Calculated properties

r2SCAN meta-GGA predicts that a VIr₃/diamond (100) Schottky junction has an interfacial energy per unit area (γ_int) of 4.45 J/m².
r2SCAN meta-GGA gives a Hf₄CuSi₄/Si (110) Schottky junction an interfacial energy per unit area (γ_int) of 0.79 J/m².